DFT results

With r²SCAN+rVV10, we obtain for isolated Au atom on defective free-standing ML 1T-SnS2 (one V_S, upper S sublayer) (adsorption from the upper side, relaxed) (remark: the spin state depends on the k-mesh) a site-projected moment of Au (Hirshfeld scheme) of 0.04 Bohr magnetons and a total magnetic moment of 1 Bohr magnetons.

With r²SCAN+rVV10, we obtain for single Au adatom on a free-standing pristine 1T-PtSe2 monolayer (at its adsorption site) (remark: the spin state depends on the k-mesh) a site-projected moment of Au (Hirshfeld scheme) of 0.20 Bohr magnetons and a total magnetic moment of 1 Bohr magnetons.